According to r2SCAN+rVV10, monoclinic Sr2HgBiP in P21/m has a lightness (L*) of 71, a color coordinate a* of 0.00, a CIE 1976 b* coordinate of 3 and a CIELAB chroma C* of 3.